Computed values

DFT-r2SCAN run on IrTaSi (space group Pnma), (112)-oriented surface finished: specific surface energy = 2.42 J/m^2
r2SCAN+rVV10 run on AlZnSbSe (space group R3m), (011̄8)-oriented surface finished: specific surface energy = 0.62 J/m^2
DFT-r2SCAN run on C15 LaNi2 (space group Fd-3m), (311) surface, no spin finished: specific surface energy = 1.04 J/m^2
DFT-r2SCAN run on Ni₆Si₂B (space group P6̄2m), (213̄1)-oriented surface, spin-unpolarized finished: specific surface energy = 2.30 J/m^2
DFT-r2SCAN run on Mg2FeH6 (space group Fm-3m), (331) surface, no spin finished: specific surface energy = 0.87 J/m^2
r2SCAN+rVV10 run on SnHgCs₂Te₄ (space group I4̄2m), (110)-oriented surface finished: specific surface energy = 0.27 J/m^2
DFT-r2SCAN run on SnK₂Te₅ (space group I4/mcm), (101)-oriented surface (remark: may be polar) finished: specific surface energy = 0.33 J/m^2
DFT-r2SCAN run on Al₃BC₃ (space group P6₃/mmc), (202̄1)-oriented surface (remark: may be polar) finished: specific surface energy = 1.96 J/m^2
r2SCAN+rVV10 run on Heusler MnRh₂Si, (110)-oriented surface finished: specific surface energy = 2.01 J/m^2
r2SCAN+rVV10 run on tellurium dioxide (TeO₂) (space group Pnma), (001)-oriented surface finished: specific surface energy = 0.28 J/m^2
r2SCAN+rVV10 run on KNbMoO6 (space group Cc), (110) surface finished: specific surface energy = 0.49 J/m^2
DFT-r2SCAN run on cesium iodate (CsIO₃) (space group R3m), (0001)-oriented surface (remark: may be polar) finished: specific surface energy = 0.42 J/m^2